First-principles data

When B2 YAu is calculated with r²SCAN, the shear elastic modulus is 35 GPa and the elastic modulus is 93 GPa.
We ran r²SCAN+rVV10 on verneite (Na2Ca3Al2F14) and found that its shear elastic modulus is 31 GPa and its elastic modulus is 79 GPa.
When FeCo2Sn3 (space group #65) is calculated with r²SCAN, the shear elastic modulus is 58 GPa and the elastic modulus is 149 GPa.
We ran r²SCAN on NdDyC4 (space group #12) and found that its shear elastic modulus is 43 GPa and its elastic modulus is 115 GPa.